[PBEsol+D4] rock-salt NpS, (001) facet, 8.1 Å film: surface formation energy = 1.5 J m⁻²
[PBEsol+D3(BJ)] ordered Cs0.5K0.5AsF4 (space group #5): volume per atom = 18 Å³ per atom
[r2SCAN] ordered Si0.5Ge2.5N4 (space group #6), neutral Ge vacancy (VGe) (site 3 of 5), 28-atom cell, from the pure elements: formation enthalpy = 9.2 eV
[r2SCAN] Zn2Co3Ge2 (space group #166): average DOS within approximately ±0.4 eV of the Fermi level = 0.643 states/eV per atom
[PBEsol] Mg2Sc2Cu (space group I4/mmm), neutral Mg interstitial, 25-atom cell, from the pure elements: formation enthalpy = 2.0 eV
[DSH] γ-TeO2 (space group #19): calculated maximum gap around the Fermi energy = 5.053 eV, calculated energy gap between occupied and unoccupied states = 5.053 eV [measured: TeO2 (α, P41212): optical gap 3.75 eV]
[PBEsol] Ta2ScLuO8 (space group #3): polycrystalline shear wave velocity = 2.784 km s⁻¹, Debye temperature (elastic) = 405.8 K
[r2SCAN] Co12LaB6 (space group #166): average DOS within approximately ±0.4 eV of the Fermi level = 0.677 states/eV per atom, degree of spin polarisation around EF = -33.22 %, maximum spin magnetic moment on a single atom = 1.355 Bohr magnetons [measured: ordered moment 0.55 μB (for Co, 2 K, 18g site, conical structure, neutron diffraction)]